Calculated properties

crystal; symmetry; case; method; remark; result
WSi2; I4/mmm; interstitial Pd; PBEsol on r²SCAN geometries; "not checked against measurements; may not be converged with the cell's size"; solution energy (against bulk Pd) 4.24 eV
C; Fd-3m; N on C's site next to N on C's site, charge +1, spin 1/2, about D3d symmetry, nucleus: C with 1 N at 1.48 Å and 3 C at 1.53 to 1.55 Å, 1.48 Å from the atom with the most spin, mean of 6 alike; PBEsol on HSE06 geometries; -; "isotropic ¹³C hyperfine coupling a -9.20 MHz; axial ¹³C hyperfine coupling b (A∥ = a + 2b) 1.43 MHz; net spin on the atom (in its Voronoi cell) 0.001 electrons"
amorphous indium zinc oxide with an atomic In:Zn ratio of 1:5; -; "In atom (bonded to 6 O; to 5 O without the defect; 3.82 Å from the defect) at an O vacancy holding one H (charge +1; as H on metal; the missing O was bonded to 1 In and 3 Zn; nearest metals In at 2.0 Å, Zn at 2.1 Å, Zn at 2.3 Å, Zn at 3.1 Å and Zn at 3.2 Å)"; LAK on r²SCAN geometries; "such values missed their lab check, which had only other elements; a learned potential made the glass"; quadrupole coupling C_Q of ¹¹⁵In -141 MHz
wurtzite AlN; P63mc; Ti on Al's site next to interstitial H, net spin 0 μB at charge +2 and 1 μB at charge +1, in a metastable form at charge +2; DFT-HSE06; "one charge is never the lowest (negative U); the pair isn't bound at some charges; such barriers missed their lab check, and real ones can be far lower"; "Marcus capture barrier (electron capture at charge +2) 1.28 eV; classical capture barrier from the configuration-coordinate curves (hole capture at charge +1) 0.83 eV; Marcus capture barrier (hole capture at charge +1) 0.72 eV"
thermal ALD, film: HfN, starting surface: HfN(100), mixed Hf/N termination, pulse sequence: HfF₄, N₂H₄; -; doses: 10 Pa for 2 s then 100 Pa for 10 s, with 5 s purges; a mean-field microkinetic model on RPBE//rev-vdW-DF2 (worse than guessing on published processes); "this model missed its lab check; the model lacks some of a nitride's states, so a lack of growth may be false; saturation is unsure, as dense layers rebuild the surface; no growth of HfN; that may be false, as this functional puts deposition too far uphill"; "net Hf growth per cycle (100 °C) 0.00 atoms/nm²; net N growth per cycle (100 °C) 0.00 atoms/nm²; net Hf growth per cycle (200 °C) 0.00 atoms/nm²; net N growth per cycle (200 °C) 0.00 atoms/nm²; net Hf growth per cycle (300 °C) 0.00 atoms/nm²; net N growth per cycle (300 °C) 0.00 atoms/nm²"
surface reaction MoF₅_ads → MoF₄_ads + F_ads on Mo(110) with 10.7 × 10¹⁴ cm⁻² of preadsorbed H; -; slab area 1.12 × 10⁻¹⁴ cm² per cell; r²SCAN+rVV10//rev-vdW-DF2; the same calculation in rev-vdW-DF2 missed its lab check on clean surfaces' barriers; "energy of the transition state relative to the gas-phase reactant -3.48 eV; energy of the transition state less that on the clean surface, both relative to the gas 0.96 eV"
F interstitial near the amorphous Al₂O₃/amorphous InGaZnO₄ interface; -; interface 2, 6.3 Å into a-InGaZnO₄, charge +1: bonded to 2 In, charge -1: bonded to 2 In + 1 Zn; HISS; "one site in one model; a metastable level in HSE06; includes a wider rearrangement of the stack; the defect moves or rebonds away from this site; not converged with the cell's size; its depth differs with its charge; the same calculation in HSE06 missed its lab check"; transition level above valence band of amorphous InGaZnO4 (0/-1) 1.26 eV
hydroxylated wurtzite ZnO(0001), with 5.6 bridging OH per nm²; -; "surface Zn atom (bonded to 3 O, and to N of the adsorbate; 1.3 Å below the adsorbate-free surface's top heavy atom) beside intact adsorbed HNMe2, coverage 0.92 per nm²"; HSE06 ΔSCF on r²SCAN+rVV10 geometries; "the slab has an unscreened polarization field; the slab's own field lowers the top's lines by roughly 0.2 eV against the substrate's; its calibration, in a metal, may not carry over; a bond of the surface opens"; core-level Zn 2p3/2 binding energy (from the vacuum level of the adsorbate-free surface, calibrated to one measured line) 1024.33 eV
amorphous indium zinc oxide with an atomic In:Zn ratio of 1:1; -; Zn atom (bonded to 4 O at 1.92 to 2.02 Å) (the lower in coupling of 2 such), undefected host, quenched structure no. 7; r²SCAN with semicore states; "such values missed their lab check; a learned potential made the glass"; quadrupole coupling C_Q of ⁶⁷Zn 17.5 MHz
initially adsorbate-free p(2×2) buckled-dimer Si₀.₅Ge₀.₅(100), bearing 8.2 adsorbed Br atoms per nm²; -; reaction 1/2 Br2(g) → Br(surface), periodic surface cell, 1.23 nm² in area; RPBE//r²SCAN+rVV10; "r2SCAN+rVV10 missed its lab check on metals; a rebuilt layer, which a real surface needn't reach; one random arrangement of the alloy"; mean reaction energy (from 6.5 per nm² up to this coverage) -0.29 eV
V/N co-substituted tetragonal ZrO₂ of space group P42/nmc, with V on 6.25% of cation sites and N on 3.12% of anion sites; -; fully relaxed, single Zr₃₀V₂O₆₂N₂ SQS; r²SCAN+rVV10; -; "mean Bader charge of V 2.23 e; mean Bader charge of Zr 2.69 e; mean Bader charge of O -1.33 e; mean Bader charge of N -1.36 e"
methanol adsorbed on clean GaP(110); -; molecularly adsorbed at 0.80 per nm²; r²SCAN+rVV10; -; "deformation energy of the surface 0.14 eV; deformation energy of the adsorbate 0.03 eV; interaction energy of the deformed adsorbate and surface -1.31 eV; nonlocal dispersion term of the adsorption energy -0.17 eV; zero-point energy change on adsorption 0.06 eV; highest harmonic wavenumber of the adsorbate 3352 cm-1"